First-principles data

Q: What does rev-vdW-DF2 give for the reaction Cu(dmap)2* → Cu(CH3N(CH3)CH2CH(CH2)O)(dmap)* + H* on Al-terminated θ-CuAl2(001) precovered with 15.9 Al per nm² (1.83 nm² cell, dmap: 1-dimethylamino-2-propoxide) (remark: this method missed its lab check on clean surfaces' barriers; an adsorbed state may be short-lived; the surface itself rearranges; only an estimate, as no saddle converged)?
A: The activation barrier relative to the adsorbed reactant is 2.10 eV.

Q: What does HSE give for a C vacancy with 3 N in place of 3 Si beside it near the interface of SiO2 on the polar faces of 4H-SiC (at a depth of 3.8 Å in 4H-SiC, measured from interface 1 between its Si face (0001) and SiO₂) (remark: one site in one model; a broken-symmetry spin state)?
A: The net spin moment, q = +3 is 0.00 μB and the peak single-atom spin from Hirshfeld population analysis, on C, in the +3 charge state is -0.49 μB.